According to r²SCAN, C1 Ta2 (space group Pnma) has an unscreened plasma frequency of 2.79 eV, an rms band velocity at the Fermi level of 4.87 ×10⁵ m/s, a ρλ of 33.3 ×10⁻¹⁶ Ω m², a plasma frequency along the direction where it is lowest of 2.46 eV, a ħω_p (max) of 3.19 eV and a ρ_0λ along the best axis of 26.2 ×10⁻¹⁶ Ω m².

According to r²SCAN, Ru4 Ta3 Ti1 (space group Pmmm) has a total spin mag. moment incl. SO coupling of 1.18 μB per formula unit.

At the r²SCAN level, Cs4RhO5 (space group I4) shows a hole eff. mass (ab plane) of 16 mₑ.

According to r²SCAN, Ca2 Pd3 Sn4 Zn1 (space group P-4m2) has a width of the photon-energy range with hyperbolic dispersion of 0.00 eV and an average interband contribution to Im(ε) in the 800–2500 nm range of 28.

According to r2SCAN+U, K2LiCoF6 (space group Immm) has an energy separation to the next valence band of the same spin of 0.03 eV.

At the r²SCAN level, WRh3Ga2 (space group P4/mmm) shows a modulus of rigidity of 103 GPa, an elastic modulus of 270 GPa, a Poisson's ratio σ of 0.32, a density ρ of 12.6 g/cm³, a modulus of hydrostatic compression of 243 GPa and an A^U of 1.0.

At the r²SCAN level, Nb6 Ni1 Ru1 (space group Pm-3) shows an E_f of -0.15 eV atom⁻¹.

According to r²SCAN, Ag2 Mg1 Zn2 (space group P4/mbm) has an Ag 4d orbital occupancy per atom of 9.9, an Ag 4d-band center vs. E_F (occupied states) of -5.61 eV, a Zn 3d orbital occupancy per atom of 10 and a Zn 3d-band center vs. E_F (occupied states) of -7.85 eV.

At the r2SCAN+U level, Cr1 O8 Ta2 Zn2 (space group P-1) shows a conduction-band density-of-states effective mass of 6.0 mₑ, an effective density of states in the conduction band at 300 K of 3.7e+20 cm⁻³, a separation between the lowest conduction band and the next one of the same spin of 0.21 eV, a m*_DOS,h of 22 mₑ, a valence band effective density of states N_v at 300 K of 2.6e+21 cm⁻³ and an energy separation to the next valence band of the same spin of 1.04 eV.

According to r²SCAN, Gd1 O8 P2 Yb1 (space group I-4m2) has a conduction-band density-of-states effective mass of 32 mₑ, an effective density of states in the conduction band at 300 K of 4.6e+21 cm⁻³, a separation between the lowest conduction band and the next one of the same spin of 0.00 eV, an effective mass of holes of 5.4 mₑ, a m*_DOS,h of 7.6 mₑ and a valence band effective density of states N_v at 300 K of 5.3e+20 cm⁻³.

At the r²SCAN level, Cu1 Ni1 Sc1 Ti1 (space group F-43m) shows an unscreened free-electron (Drude) plasma energy of 3.75 eV, an energy of the lowest plasmon mode of 14.21 eV, a localised surface plasmon Q factor (−ε_1/ε_2) for 633 nm light of 0.27, a solar absorptance α_s (opaque) of 44 %, a daylight transmission at 10 nm thickness of 45 % and an average interband contribution to Im(ε) in the 800–2500 nm range of 29.

At the r²SCAN level, Au1 Sr1 Zn1 (space group P-6m2) shows a mean net atomic charge of Sr from Bader analysis of 1.41 e, a mean net atomic charge of Au from Bader analysis of -1.28 e and a mean net atomic charge of Zn from Bader analysis of -0.13 e.